crystal, space group, system, functional, remark, result
Ge4SiS6, Cc, -, r²SCAN+rVV10, -, D_calc 3.26 g/cm^3; signed distance to the hull of all other phases (positive above) 123 meV per atom; atomization energy per atom 3.89 eV per atom
RbScTe3Zn, "Cmcm, #63", -, DD-r²SCANH with spin-orbit coupling, -, "smallest vertical gap relative to the band gap E_g, both from DD-r2SCANH 0.00 eV"
Fe3Ir4, I4/mmm, (103) surface, DFT (r2SCAN), perhaps lowered by a distortion, surface energy per unit area 2.5 J/m²
Ba3I8Sr, "I4/mmm, #139", -, diffusion Monte Carlo on cohesion (with LDA's fixed nodes), -, DMC cohesive energy 3.59 eV per atom
HfSi2Ta3, "Fmm2, #42", -, DFT (r2SCAN), -, bulk modulus 206 GPa
NbO6V2, "P42/mnm, #136", -, DFT (r2SCAN), -, altermagnetic (AM) stabilisation energy ΔE = min(E_non-AM) − min(E_AM) -19.5 meV per magnetic atom
SnTe5, "P2/m, #10", -, r²SCAN+rVV10, -, heat of formation -0.1 eV per atom
TiV3, "Fm-3m, #225", -, DFT (r2SCAN), -, net spin moment 0.2 Bohr magnetons per atom